Computed values

Crystal, Case, Functional, Remark, "C 1s core ionization energy (relative to the vacuum level of the surface with no adsorbate, calibrated using one experimental peak) [eV]"
α-cristobalite SiO2(101) slab with single (Q3) silanols at a coverage of 4.9 nm⁻², "C atom (in CH3O3Zn; bonded to 3 H and O) of the adsorbed product of the step O-ZnMe* + O3 → O-Zn(OOOMe)* (earlier: ZnMe2 binds at O-H and loses Me as CH4), surface coverage 0.61 nm⁻²", PBEsol ΔSCF on r²SCAN+rVV10 geometries, "its lab check passed, but had no case like this; the product may have lower forms", 292.40